According to HSE06, ordered AlP0.6Sb0.4 (I-4m2, No. 119) has a calculated energy band gap of 1.37 eV. At the r²SCAN level, MgCd2HgO4 (magnesium cadmium mercury oxide) (R3m, No. 160) shows a volume per atom of 15.4 Å3/atom.